DFT-r2SCAN gives MnGe(202̄3) surface (space group P6₃/mmc) a specific surface energy of 1.3 J/m^2.
DFT-r2SCAN predicts that Ni₂NbTa₃(110) surface (space group Fd3̄m) (treated as non-magnetic) has a specific surface energy of 2.5 J/m^2.
r2SCAN+rVV10 predicts that Tl₄SiCS₆(011̄) surface (space group P1̄) (remark: perhaps lowered by a distortion) has a specific surface energy of 0.3 J/m^2.
r2SCAN+rVV10 gives the (101) surface of MgAl2Te4 (space group I-4) a specific surface energy of 0.6 J/m^2.
DFT-r2SCAN gives the (0001) surface of Co4Ge (space group R-3m) a specific surface energy of 1.9 J/m^2.
DFT-r2SCAN gives Al₄Cu₉Sr(103) surface (space group I4/mcm) a specific surface energy of 1.5 J/m^2.
DFT-r2SCAN predicts that ZnCoFe₆(001) surface (space group P4/mmm) has a specific surface energy of 1.7 J/m^2.
r2SCAN+rVV10 predicts that PaCsP₂(101̄7) surface (space group R3̄m) has a specific surface energy of 0.7 J/m^2.
DFT-r2SCAN gives the (110) surface of LiCuAl2 (space group Fm-3m) a specific surface energy of 0.7 J/m^2.
DFT-r2SCAN gives fergusonite NbLaO₄(010) surface a specific surface energy of 0.7 J/m^2.
r2SCAN+rVV10 gives LaI₂Br(010) surface (space group Cmcm) a specific surface energy of 0.1 J/m^2.
DFT-r2SCAN gives the (103) surface of Ac3BeN3 (space group P4/mmm) (remark: perhaps lowered by a distortion) a specific surface energy of 0.8 J/m^2.